| Compound | Symmetry | Case | Theory | Result |
|---|---|---|---|---|
| RhPdP(100) | Pnma | outermost layer Pd, subsurface Rh | r2SCAN | outward shift δz of outer Pd atoms with respect to mid-slab -0.23 Å |
| Zr3O3N2(010) | Cm | outermost layer Zr3O3N2, subsurface Zr3O3N2 | r2SCAN | outward shift δz of outer N atoms with respect to mid-slab -0.01 Å |
| Nb10Si7 | P-31m | (0001) surface, ending in half a plane of Nb over 3 Nb | r2SCAN | outward shift δz of outer Nb atoms with respect to mid-slab -0.16 Å |
| FePd7 | I4/mmm | (114) surface, ending in FePd7 over FePd7 | r2SCAN | outward shift δz of outer Pd atoms with respect to mid-slab -0.01 Å; outward shift δz of outer Fe atoms with respect to mid-slab -0.16 Å |
| CaMoF6(01-12) | R-3 | outermost layer F, subsurface 2 F | r²SCAN+U | outward shift δz of outer F atoms with respect to mid-slab 0.02 Å |
| Ni2CuZn3(101) | P4/mmm | outermost layer NiZn, subsurface CuZn | r2SCAN | outward shift δz of outer Zn atoms with respect to mid-slab -0.09 Å; outward shift δz of outer Ni atoms with respect to mid-slab -0.23 Å |
| HfTe(001) | P4/nmm | outermost layer Te, subsurface Hf | r²SCAN+rVV10 | outward shift δz of outer Te atoms with respect to mid-slab 0.07 Å |
| GdZnAsO(101) | P4/nmm | outermost layer Gd, subsurface ZnO | r2SCAN | outward shift δz of outer Gd atoms with respect to mid-slab -0.24 Å |
| C3H9AsN6O4 | P-1 | (010) surface, ending in H over N | r²SCAN+rVV10 | outward shift δz of outer H atoms with respect to mid-slab -0.07 Å |
| CrNiP(210) | Pnma | outermost layer P, subsurface Cr | r2SCAN | outward shift δz of outer P atoms with respect to mid-slab -0.01 Å |
| CaAuAl | Pnma | (100) surface, ending in Ca over Al | r2SCAN | outward shift δz of outer Ca atoms with respect to mid-slab -0.18 Å |
| Sr3Al4O9(100) | P-1 | outermost layer O, subsurface Sr | r2SCAN | outward shift δz of outer O atoms with respect to mid-slab -0.09 Å |
| Ca3V2O8(201) | C2/m | outermost layer O, subsurface 2 O | r2SCAN | outward shift δz of outer O atoms with respect to mid-slab 0.22 Å |
| KZn(HPO4)(H2PO4)·H2O(100) | P-1 | outermost layer H, subsurface O (out of HO2), HO (out of HO2) and HO | r2SCAN | outward shift δz of outer H atoms with respect to mid-slab -0.32 Å |
| Ga2GeO4 | Ama2 | (010) surface, ending in half a plane of O over Ge | r2SCAN | outward shift δz of outer O atoms with respect to mid-slab -0.12 Å |
| SmEr3S6(30-1) | P2_1/m | outermost layer S, subsurface 2 S, S and 2 S | r2SCAN | outward shift δz of outer S atoms with respect to mid-slab -0.14 Å |